At the HSE level, Y on Al's site next to Zn on Al's site in wurtzite AlN in P63mc (in its lowest form at each charge) (remark: not checked against measurements) shows an algebraically smallest eigenvalue of P_ij, the elastic dipole tensor, in the 0 charge state (positive if the crystal expands) of 13.8 eV, an intermediate eigenvalue of the elastic dipole tensor in charge state 0 (positive for lattice expansion) of 23.9 eV and a maximum eigenvalue of the elastic dipole tensor P_ij for q = 0 (positive = expansive) of 25.1 eV.

According to r²SCAN, the Ga–F complex (Ga_Al–F_O) in alpha-alumina (energetically preferred configuration in each charge state) (remark: not checked against measurements) has a lowest principal value of the force dipole tensor at defect charge q = -1, Fermi level at the top of the valence band (positive when it dilates the crystal) of 12.4 eV, a middle of the three eigenvalues of the elastic dipole P, charge state q = -1, Fermi level pinned at the VBM, P > 0 for expansion of 26.8 eV and a highest principal component of the elastic dipole tensor, P_max (charge state -1, Fermi level at the valence band maximum, positive for expansion of the host) of 29.7 eV.

According to HSE, the Ga–Be complex (Ga_Si–Be_Si) in 4H-silicon carbide (energetically preferred configuration in each charge state) (remark: the spin is unsure; not checked against measurements) has an algebraically smallest eigenvalue of P_ij, the elastic dipole tensor, in the 0 charge state (positive if the crystal expands) of -5.1 eV, an intermediate eigenvalue of the elastic dipole tensor in charge state 0 (positive for lattice expansion) of 7.7 eV and a maximum eigenvalue of the elastic dipole tensor P_ij for q = 0 (positive = expansive) of 12.7 eV.

According to DD-r2SCAN, the Mg–F complex (Mg_Zr–F_O) in monoclinic zirconia in P21/c (energetically preferred configuration in each charge state) (remark: not checked against measurements) has a lowest principal value of the force dipole tensor at defect charge q = -1, Fermi level at the top of the valence band (positive when it dilates the crystal) of -4.7 eV, a middle of the three eigenvalues of the elastic dipole P, charge state q = -1, Fermi level pinned at the VBM, P > 0 for expansion of 0.0 eV and a highest principal component of the elastic dipole tensor, P_max (charge state -1, Fermi level at the valence band maximum, positive for expansion of the host) of 3.2 eV.

At the r²SCAN level, a Rh-on-Ge substitution in rutile germanium dioxide (energetically preferred configuration in each charge state) (remark: the supercell may bias an open shell's anisotropy; not checked against measurements) shows a lowest principal value of the force dipole tensor at defect charge q = +1, Fermi level at the top of the valence band (positive when it dilates the crystal) of 4.0 eV, a middle of the three eigenvalues of the elastic dipole P, charge state q = +1, Fermi level pinned at the VBM, P > 0 for expansion of 5.8 eV and a highest principal component of the elastic dipole tensor, P_max (charge state +1, Fermi level at the valence band maximum, positive for expansion of the host) of 10.1 eV.

At the r²SCAN level, the vacancy–S complex (Va_C–S_C) in cubic diamond (carbon) (energetically preferred configuration in each charge state) shows a lowest principal value of the force dipole tensor at defect charge q = -2, Fermi level at the top of the valence band (positive when it dilates the crystal) of -4.4 eV, a middle of the three eigenvalues of the elastic dipole P, charge state q = -2, Fermi level pinned at the VBM, P > 0 for expansion of 22.0 eV and a highest principal component of the elastic dipole tensor, P_max (charge state -2, Fermi level at the valence band maximum, positive for expansion of the host) of 22.0 eV.

At the DD-r2SCAN level, Be on Ga's site next to Sn on Ga's site in beta-Ga2O3 in C2/m (in its lowest form at each charge) (remark: the supercell may bias an open shell's anisotropy; not checked against measurements) shows a lowest principal value of the force dipole tensor at defect charge q = +1, Fermi level at the top of the valence band (positive when it dilates the crystal) of -1.6 eV, a middle of the three eigenvalues of the elastic dipole P, charge state q = +1, Fermi level pinned at the VBM, P > 0 for expansion of -1.2 eV and a highest principal component of the elastic dipole tensor, P_max (charge state +1, Fermi level at the valence band maximum, positive for expansion of the host) of 3.8 eV.

According to HSE, the vacancy–Hf complex (Va_Y–Hf_Y) in C-type yttrium oxide (energetically preferred configuration in each charge state) (remark: not checked against measurements) has a lowest principal value of the force dipole tensor at defect charge q = -2, Fermi level at the top of the valence band (positive when it dilates the crystal) of -2.8 eV, a middle of the three eigenvalues of the elastic dipole P, charge state q = -2, Fermi level pinned at the VBM, P > 0 for expansion of 1.4 eV and a highest principal component of the elastic dipole tensor, P_max (charge state -2, Fermi level at the valence band maximum, positive for expansion of the host) of 9.5 eV.

According to GGA-PBEsol, Se on P's site next to a vacancy of P in zinc-blende GaP in F-43m (in the lowest form on its migration path) (remark: a rival form or path lies close; not checked against measurements) has a lowest principal value of the force dipole tensor at defect charge q = -2, Fermi level at the top of the valence band (positive when it dilates the crystal) of -14.9 eV, a middle of the three eigenvalues of the elastic dipole P, charge state q = -2, Fermi level pinned at the VBM, P > 0 for expansion of 1.2 eV and a highest principal component of the elastic dipole tensor, P_max (charge state -2, Fermi level at the valence band maximum, positive for expansion of the host) of 1.9 eV.

According to DD-r2SCAN, the Al–Al complex (Al_Sn–Al_Sn) in cassiterite (tin dioxide) (energetically preferred configuration in each charge state) (remark: the supercell may bias an open shell's anisotropy; not checked against measurements) has an algebraically smallest eigenvalue of P_ij, the elastic dipole tensor, in the 0 charge state (positive if the crystal expands) of -25.0 eV, an intermediate eigenvalue of the elastic dipole tensor in charge state 0 (positive for lattice expansion) of -16.1 eV and a maximum eigenvalue of the elastic dipole tensor P_ij for q = 0 (positive = expansive) of -15.8 eV.

At the DD-r2SCAN level, Ba on Hf's site next to Ti on Hf's site in monoclinic HfO2 in P21/c (in its lowest form at each charge) (remark: not checked against measurements) shows a lowest principal value of the force dipole tensor at defect charge q = -2, Fermi level at the top of the valence band (positive when it dilates the crystal) of 14.4 eV, a middle of the three eigenvalues of the elastic dipole P, charge state q = -2, Fermi level pinned at the VBM, P > 0 for expansion of 20.1 eV and a highest principal component of the elastic dipole tensor, P_max (charge state -2, Fermi level at the valence band maximum, positive for expansion of the host) of 38.8 eV.

At the DD-r2SCAN level, Al on La's site next to Hf on La's site in hexagonal La2O3 in P-3m1 (in its lowest form at each charge) (remark: not checked against measurements) shows a lowest principal value of the force dipole tensor at defect charge q = +1, Fermi level at the top of the valence band (positive when it dilates the crystal) of -24.4 eV, a middle of the three eigenvalues of the elastic dipole P, charge state q = +1, Fermi level pinned at the VBM, P > 0 for expansion of -18.9 eV and a highest principal component of the elastic dipole tensor, P_max (charge state +1, Fermi level at the valence band maximum, positive for expansion of the host) of 0.2 eV.

According to HSE, the S–Al complex (S_Ge–Al_Ge) in diamond-cubic germanium in Fd-3m (energetically preferred configuration in each charge state) has a lowest principal value of the force dipole tensor at defect charge q = -1, Fermi level at the top of the valence band (positive when it dilates the crystal) of -3.9 eV, a middle of the three eigenvalues of the elastic dipole P, charge state q = -1, Fermi level pinned at the VBM, P > 0 for expansion of -2.0 eV and a highest principal component of the elastic dipole tensor, P_max (charge state -1, Fermi level at the valence band maximum, positive for expansion of the host) of 10.0 eV.

At the r²SCAN level, an interstitial In atom in zirconium silicate in I41/amd (lowest-energy state along the hop path) (remark: a rival form or path lies close; not checked against measurements) shows a lowest principal value of the force dipole tensor at defect charge q = +3, Fermi level at the top of the valence band (positive when it dilates the crystal) of 20.7 eV, a middle of the three eigenvalues of the elastic dipole P, charge state q = +3, Fermi level pinned at the VBM, P > 0 for expansion of 23.9 eV and a highest principal component of the elastic dipole tensor, P_max (charge state +3, Fermi level at the valence band maximum, positive for expansion of the host) of 35.6 eV.

According to DD-r2SCAN, Pt on Zn's site in wurtzite ZnO in P63mc (in its lowest form at each charge) (remark: not checked against measurements) has a lowest principal value of the force dipole tensor at defect charge q = +1, Fermi level at the top of the valence band (positive when it dilates the crystal) of 3.0 eV, a middle of the three eigenvalues of the elastic dipole P, charge state q = +1, Fermi level pinned at the VBM, P > 0 for expansion of 6.6 eV and a highest principal component of the elastic dipole tensor, P_max (charge state +1, Fermi level at the valence band maximum, positive for expansion of the host) of 16.3 eV.

At the r²SCAN level, the vacancy–Si complex (Va_O–Si_Al) in rhombohedral lanthanum aluminate in R-3c (energetically preferred configuration in each charge state) (remark: rough, as the host's stress is far from linear; the pair may not be bound; the supercell may bias an open shell's anisotropy; not checked against measurements) shows a lowest principal value of the force dipole tensor at defect charge q = +2, Fermi level at the top of the valence band (positive when it dilates the crystal) of -6.0 eV, a middle of the three eigenvalues of the elastic dipole P, charge state q = +2, Fermi level pinned at the VBM, P > 0 for expansion of -3.3 eV and a highest principal component of the elastic dipole tensor, P_max (charge state +2, Fermi level at the valence band maximum, positive for expansion of the host) of -2.4 eV.

According to DD-r2SCAN, the O–Be complex (O_As–Be_Al) in cubic aluminum arsenide (energetically preferred configuration in each charge state) (remark: not checked against measurements) has an algebraically smallest eigenvalue of P_ij, the elastic dipole tensor, in the 0 charge state (positive if the crystal expands) of -19.3 eV, an intermediate eigenvalue of the elastic dipole tensor in charge state 0 (positive for lattice expansion) of -19.3 eV and a maximum eigenvalue of the elastic dipole tensor P_ij for q = 0 (positive = expansive) of -4.6 eV.

At the HSE level, an interstitial Ga atom in wurtzite beryllium oxide in P63mc (lowest-energy state along the hop path) (remark: a rival form or path lies close; not checked against measurements) shows a lowest principal value of the force dipole tensor at defect charge q = +1, Fermi level at the top of the valence band (positive when it dilates the crystal) of 17.4 eV, a middle of the three eigenvalues of the elastic dipole P, charge state q = +1, Fermi level pinned at the VBM, P > 0 for expansion of 25.8 eV and a highest principal component of the elastic dipole tensor, P_max (charge state +1, Fermi level at the valence band maximum, positive for expansion of the host) of 43.6 eV.

At the r²SCAN level, an Y-on-Co substitution in fluorite-type cobalt disilicide in Fm-3m (remark: not checked against measurements) shows a minimum principal component of the elastic dipole tensor (positive = expansive) of 22.8 eV, a middle principal value of the elastic dipole tensor P_ij (positive = expands the crystal) of 30.2 eV and a maximum eigenvalue of the elastic dipole tensor P_ij (positive = expansive) of 31.1 eV.

According to GGA-PBEsol, an interstitial Ge atom in hafnon (hafnium silicate) (lowest-energy state along the hop path) (remark: depends on the cell's size; a rival form or path lies close; not checked against measurements) has a lowest principal value of the force dipole tensor at defect charge q = +4, Fermi level at the top of the valence band (positive when it dilates the crystal) of 18.6 eV, a middle of the three eigenvalues of the elastic dipole P, charge state q = +4, Fermi level pinned at the VBM, P > 0 for expansion of 22.5 eV and a highest principal component of the elastic dipole tensor, P_max (charge state +4, Fermi level at the valence band maximum, positive for expansion of the host) of 27.4 eV.

According to r²SCAN, the N–Li complex (N_O–Li_Mg) in magnesium oxide in Fm-3m (energetically preferred configuration in each charge state) (remark: the supercell may bias an open shell's anisotropy; not checked against measurements) has an algebraically smallest eigenvalue of P_ij, the elastic dipole tensor, in the 0 charge state (positive if the crystal expands) of -0.5 eV, an intermediate eigenvalue of the elastic dipole tensor in charge state 0 (positive for lattice expansion) of 1.9 eV and a maximum eigenvalue of the elastic dipole tensor P_ij for q = 0 (positive = expansive) of 6.1 eV.

At the HSE level, B on Si's site next to O on N's site in Si2N2O in Cmc21 (in its lowest form at each charge) (remark: the pair may not be bound; not checked against measurements) shows a lowest principal value of the force dipole tensor at defect charge q = -2, Fermi level at the top of the valence band (positive when it dilates the crystal) of -13.5 eV, a middle of the three eigenvalues of the elastic dipole P, charge state q = -2, Fermi level pinned at the VBM, P > 0 for expansion of 4.1 eV and a highest principal component of the elastic dipole tensor, P_max (charge state -2, Fermi level at the valence band maximum, positive for expansion of the host) of 13.1 eV.

At the DD-r2SCAN level, the Mg–As complex (Mg_Ga–As_N) in wurtzite gallium nitride in P63mc (energetically preferred configuration in each charge state) (remark: not checked against measurements) shows an algebraically smallest eigenvalue of P_ij, the elastic dipole tensor, in the 0 charge state (positive if the crystal expands) of 14.9 eV, an intermediate eigenvalue of the elastic dipole tensor in charge state 0 (positive for lattice expansion) of 28.3 eV and a maximum eigenvalue of the elastic dipole tensor P_ij for q = 0 (positive = expansive) of 28.3 eV.

At the r²SCAN level, the N–S complex (N_i–S_Si) in diamond cubic silicon (energetically preferred configuration in each charge state) shows a lowest principal value of the force dipole tensor at defect charge q = +1, Fermi level at the top of the valence band (positive when it dilates the crystal) of -0.9 eV, a middle of the three eigenvalues of the elastic dipole P, charge state q = +1, Fermi level pinned at the VBM, P > 0 for expansion of 1.3 eV and a highest principal component of the elastic dipole tensor, P_max (charge state +1, Fermi level at the valence band maximum, positive for expansion of the host) of 19.1 eV.

At the r²SCAN level, the vacancy–Be complex (Va_Ca–Be_Ca) in calcium fluoride in Fm-3m (lowest-energy state along the hop path) (remark: not checked against measurements) shows a lowest principal value of the force dipole tensor at defect charge q = -2, Fermi level at the top of the valence band (positive when it dilates the crystal) of 5.2 eV, a middle of the three eigenvalues of the elastic dipole P, charge state q = -2, Fermi level pinned at the VBM, P > 0 for expansion of 7.1 eV and a highest principal component of the elastic dipole tensor, P_max (charge state -2, Fermi level at the valence band maximum, positive for expansion of the host) of 11.9 eV.

At the DD-r2SCAN level, the S–C complex (S_O–C_O) in α-quartz silica (energetically preferred configuration in each charge state) (remark: the supercell may bias an open shell's anisotropy; not checked against measurements) shows a lowest principal value of the force dipole tensor at defect charge q = +1, Fermi level at the top of the valence band (positive when it dilates the crystal) of -5.4 eV, a middle of the three eigenvalues of the elastic dipole P, charge state q = +1, Fermi level pinned at the VBM, P > 0 for expansion of 2.5 eV and a highest principal component of the elastic dipole tensor, P_max (charge state +1, Fermi level at the valence band maximum, positive for expansion of the host) of 7.1 eV.

According to r²SCAN, the vacancy–Cr complex (Va_Ag–Cr_Ag) in 3C-silver (lowest-energy state along the hop path) (remark: a rival form or path lies close; the same calculation in PBEsol missed its lab check) has a minimum principal component of the elastic dipole tensor (positive = expansive) of -4.1 eV, a middle principal value of the elastic dipole tensor P_ij (positive = expands the crystal) of -4.0 eV and a maximum eigenvalue of the elastic dipole tensor P_ij (positive = expansive) of -4.0 eV.

According to GGA-PBEsol, the vacancy–Ta complex (Va_Ti–Ta_Ti) in alpha-titanium (lowest-energy state along the hop path) (remark: a rival form or path lies close; this method missed its lab check) has a minimum principal component of the elastic dipole tensor (positive = expansive) of -4.9 eV, a middle principal value of the elastic dipole tensor P_ij (positive = expands the crystal) of -4.6 eV and a maximum eigenvalue of the elastic dipole tensor P_ij (positive = expansive) of -3.4 eV.

At the HSE level, interstitial He in CuAu-I ordered InGaAs2 in P-4m2 (an ordered alloy, in the lowest form on its migration path) (remark: a rival form or path lies close; not checked against measurements) shows an algebraically smallest eigenvalue of P_ij, the elastic dipole tensor, in the 0 charge state (positive if the crystal expands) of 1.4 eV, an intermediate eigenvalue of the elastic dipole tensor in charge state 0 (positive for lattice expansion) of 1.6 eV and a maximum eigenvalue of the elastic dipole tensor P_ij for q = 0 (positive = expansive) of 1.9 eV.

According to RPBE, the vacancy–Sn complex (Va_Zr–Sn_Zr) in rock-salt zirconium nitride in Fm-3m (lowest-energy state along the hop path) (remark: a rival form or path lies close; not checked against measurements) has a minimum principal component of the elastic dipole tensor (positive = expansive) of 0.0 eV, a middle principal value of the elastic dipole tensor P_ij (positive = expands the crystal) of 0.4 eV and a maximum eigenvalue of the elastic dipole tensor P_ij (positive = expansive) of 0.4 eV.

At the HSE level, the Ta–Sr complex (Ta_Hf–Sr_Hf) in ordered Hf0.5Zr0.5O2 in Pc (alloy with ordered site occupancies, energetically preferred defect structure taken separately for each charge) (remark: the supercell may bias an open shell's anisotropy; not checked against measurements) shows a lowest principal value of the force dipole tensor at defect charge q = -2, Fermi level at the top of the valence band (positive when it dilates the crystal) of 11.4 eV, a middle of the three eigenvalues of the elastic dipole P, charge state q = -2, Fermi level pinned at the VBM, P > 0 for expansion of 19.4 eV and a highest principal component of the elastic dipole tensor, P_max (charge state -2, Fermi level at the valence band maximum, positive for expansion of the host) of 24.1 eV.